Computed values

1. WNbSi$_{4}$ [#65]: PET-OMAD-S (machine-learned potential) (remark: without LO-TO splitting) top zone-centre optical mode 372 1/cm
2. Cd$_{2}$BeS$_{2}$Se [#44]: PET-MAD-S 1.6 (machine-learned potential) (remark: without LO-TO splitting) top zone-centre optical mode 556 1/cm